r²SCAN molecular dynamics predicts that one impact of a neutral 15 eV Ar atom on Si(100)-(2×1):Br with one Br per dimer Si atom (incident along the normal, on a line that passes 0.93 Å from Br 2.1 Å above the top and 0.70 Å from Si at the top, slab at 0 K, depths below the host's highest atom, negative above it) (remark: one trajectory, not a mean) has a slab KE at t = 180.4 fs of 3.91 eV and a slab KE at t = 516.4 fs of 2.47 eV.
r²SCAN molecular dynamics gives one impact of a neutral 4 eV Xe atom on clean (111)-oriented platinum surface (incidence angle 45° from the surface normal, impact parameters 0.70 and 1.57 Å to two top-layer Pt atoms, slab at 0 K, depth measured from the topmost host atom, positive inward) (remark: one trajectory, not a mean) a slab KE at t = 167.1 fs of 0.53 eV, a slab KE at t = 179.1 fs of 0.76 eV, a slab KE at t = 215.1 fs of 0.62 eV, a slab KE at t = 251.1 fs of 0.49 eV, a slab KE at t = 323.1 fs of 0.67 eV and a slab KE at t = 359.1 fs of 0.91 eV.
r²SCAN molecular dynamics predicts that one impact of a neutral 25 eV He atom on clean (100)-oriented tungsten surface (normally incident, aimed 1.65 Å from one top-layer W atom and 1.80 Å from another, substrate temperature 0 K, depths relative to the highest substrate atom, negative above it) (remark: one trajectory, not a mean) has a slab KE at t = 80.1 fs of 1.15 eV.